When the etch step (*Ge)2GeF2 + H(g) → (*Ge)GeHF2 + *Ge• (H• breaking the Ge-Ge back bond; once the site has reacted with 1 F2) on Ge(100)-(2×1), with one F on each dimer atom (1.28 nm² cell) is calculated with r2SCAN+rVV10, the length of the newly formed Ge–H bond in the product is 1.52 angstrom.